First-principles data

PBEsol (partly with r2SCAN force constants) + T-matrix gives antimony incorporated on the aluminum sublattice in zinc-blende AlP (F-43m, #216) (in the q = +2 charge state) (remark: not checked against measurements; the defect's scattering is probably a little low; a charged defect's resonance can depend on the cell's size) a lowest resonant phonon-scattering frequency (sharp or broad, from the scattering phase shifts) of 2.6 THz.

PBEsol (partly with r2SCAN force constants) + T-matrix predicts that arsenic incorporated on the zinc sublattice in rhombohedral GaInO4Zn (R3m, #160) (ordered model, q = +1) (remark: not checked against measurements; the defect's scattering is probably a little low; a charged defect's resonance can depend on the cell's size; the real, disordered material conducts heat much less well; rough, as it relaxed to another structure than r2SCAN's; that move may be an artifact of one k-point) has a lowest resonant phonon-scattering frequency (sharp or broad, from the scattering phase shifts) of 1.8 THz.

r2SCAN + T-matrix predicts that tantalum incorporated on the aluminum sublattice in wurtzite AlN (in the q = +2 charge state) (remark: not checked against measurements; the defect's scattering is probably a little low; a charged defect's resonance can depend on the cell's size) has a lowest resonant phonon-scattering frequency (sharp or broad, from the scattering phase shifts) of 3.4 THz.

HSE06 (partly with r2SCAN force constants) + T-matrix gives interstitial lithium in diamond (C) (neutral charge state with 1 unpaired electron) (remark: not checked against measurements; leaves out scattering by the defect's spin or reorientation; from a small supercell, whose images affect the defect strongly) a lowest resonant phonon-scattering frequency (sharp or broad, from the scattering phase shifts) of 18 THz.

HSE06 (partly with r2SCAN force constants) + T-matrix predicts that Sn on C's site in 3C-SiC (F-43m) (charge +3, 3 unpaired electrons) (remark: not checked against measurements; the defect's scattering is probably a little low; a charged defect's resonance can depend on the cell's size; leaves out scattering by the defect's spin or reorientation; from a small supercell, whose images affect the defect strongly) has a lowest resonant phonon-scattering frequency (sharp or broad, from the scattering phase shifts) of 3.1 THz.

HSE06 (partly with r2SCAN force constants) + T-matrix gives interstitial C in diamond cubic Si (Fd-3m) (neutral) (remark: not checked against measurements; rough, as its electronic state depends on the k-points; rough, as an atom is too loosely held to be harmonic) a lowest resonant phonon-scattering frequency (sharp or broad, from the scattering phase shifts) of 2.8 THz.

r2SCAN + T-matrix gives interstitial Al in wurtzite GaN (P63mc) (charge +3) (remark: not checked against measurements; the defect's scattering is probably a little low; a charged defect's resonance can depend on the cell's size) a lowest resonant phonon-scattering frequency (sharp or broad, from the scattering phase shifts) of 3.3 THz.

r2SCAN + T-matrix gives phosphorus incorporated on the boron sublattice in cubic AsB (F-43m, #216) (electrically neutral) (remark: not checked against measurements; rough, as its electronic state depends on the k-points) a lowest resonant phonon-scattering frequency (sharp or broad, from the scattering phase shifts) of 2.2 THz.

PBEsol (partly with r2SCAN force constants) + T-matrix predicts that interstitial aluminum in c-BN (in the q = +1 charge state) (remark: not checked against measurements; the defect's scattering is probably a little low; a charged defect's resonance can depend on the cell's size; from a small supercell, whose images affect the defect strongly) has a lowest resonant phonon-scattering frequency (sharp or broad, from the scattering phase shifts) of 5.3 THz.

PBEsol (partly with r2SCAN force constants) + T-matrix predicts that phosphorus incorporated on the oxygen sublattice in monoclinic HfO2 (net defect charge +1, phosphorus displaced on relaxation to a quasi-interstitial position by the empty threefold oxygen site) (remark: not checked against measurements; the defect's scattering is probably a little low; a charged defect's resonance can depend on the cell's size; the host's anharmonic force constants fit less well than usual) has a lowest resonant phonon-scattering frequency (sharp or broad, from the scattering phase shifts) of 5.2 THz.

PBEsol (partly with r2SCAN force constants) + T-matrix predicts that hafnium incorporated on the gallium sublattice in zinc-blende GaSb (in the q = +1 charge state) (remark: not checked against measurements; the defect's scattering is probably a little low; a charged defect's resonance can depend on the cell's size; the host's gap nearly or wholly closes in this functional) has a lowest resonant phonon-scattering frequency (sharp or broad, from the scattering phase shifts) of 1.2 THz.

HSE06 (partly with r2SCAN force constants) + T-matrix predicts that silver incorporated on the zinc sublattice in B4 OZn (in the q = -1 charge state) (remark: not checked against measurements; the defect's scattering is probably a little low; a charged defect's resonance can depend on the cell's size) has a lowest resonant phonon-scattering frequency (sharp or broad, from the scattering phase shifts) of 1.4 THz.

PBEsol (partly with r2SCAN force constants) + T-matrix gives carbon incorporated on the arsenic sublattice in ZB AsGa (in the q = -1 charge state) (remark: not checked against measurements; the defect's scattering is probably a little low; a charged defect's resonance can depend on the cell's size) a lowest resonant phonon-scattering frequency (sharp or broad, from the scattering phase shifts) of 3.2 THz.

HSE06 (partly with r2SCAN force constants) + T-matrix predicts that Sb on Si's site in β-Si3N4 (P63/m) (charge +1) (remark: not checked against measurements; the defect's scattering is probably a little low; a charged defect's resonance can depend on the cell's size; this method makes the pure crystal's conductivity far too high) has a lowest resonant phonon-scattering frequency (sharp or broad, from the scattering phase shifts) of 4.4 THz.

PBEsol (partly with r2SCAN force constants) + T-matrix gives iridium incorporated on the aluminum sublattice in sapphire (Al2O3) (electrically neutral) (remark: not checked against measurements) a lowest resonant phonon-scattering frequency (sharp or broad, from the scattering phase shifts) of 4.5 THz.

r2SCAN + T-matrix gives nickel incorporated on the indium sublattice in zinc-blende InP (F-43m, #216) (charge state -1, 2 unpaired electrons) (remark: not checked against measurements; the defect's scattering is probably a little low; a charged defect's resonance can depend on the cell's size; leaves out scattering by the defect's spin or reorientation) a lowest resonant phonon-scattering frequency (sharp or broad, from the scattering phase shifts) of 2.4 THz.

HSE06 (partly with r2SCAN force constants) + T-matrix predicts that interstitial boron in cubic MgO (Fm-3m, #225) (in the q = +3 charge state) (remark: not checked against measurements; the defect's scattering is probably a little low; a charged defect's resonance can depend on the cell's size) has a lowest resonant phonon-scattering frequency (sharp or broad, from the scattering phase shifts) of 4.8 THz.

PBEsol (partly with r2SCAN force constants) + T-matrix predicts that tin incorporated on the boron sublattice in c-BP (in the q = +1 charge state) (remark: not checked against measurements; from a small supercell, whose images affect the defect strongly) has a lowest resonant phonon-scattering frequency (sharp or broad, from the scattering phase shifts) of 3.5 THz.

HSE06 (partly with r2SCAN force constants) + T-matrix gives silicon incorporated on the zirconium sublattice in monoclinic O2Zr (P21/c, #14) (uncharged defect, silicon relaxed away from the ideal site) (remark: not checked against measurements; the host's anharmonic force constants fit less well than usual) a lowest resonant phonon-scattering frequency (sharp or broad, from the scattering phase shifts) of 5.4 THz.

PBEsol (partly with r2SCAN force constants) + T-matrix predicts that phosphorus incorporated on the antimony sublattice in zinc-blende AlSb (electrically neutral) (remark: not checked against measurements) has a lowest resonant phonon-scattering frequency (sharp or broad, from the scattering phase shifts) of 2.9 THz.

PBEsol (partly with r2SCAN force constants) + T-matrix predicts that selenium incorporated on the oxygen sublattice in beta-Ga2O3 (3-coordinated O site (2 octahedral Ga neighbours), q = +2, off-center Se) (remark: not checked against measurements; the defect's scattering is probably a little low; a charged defect's resonance can depend on the cell's size) has a lowest resonant phonon-scattering frequency (sharp or broad, from the scattering phase shifts) of 1.9 THz.

PBEsol (partly with r2SCAN force constants) + T-matrix gives interstitial hydrogen in ZB AsIn (in the q = +1 charge state) (remark: not checked against measurements; the defect's scattering is probably a little low; a charged defect's resonance can depend on the cell's size; the host's gap nearly or wholly closes in this functional; rough, as an atom is too loosely held to be harmonic) a lowest resonant phonon-scattering frequency (sharp or broad, from the scattering phase shifts) of 1.1 THz.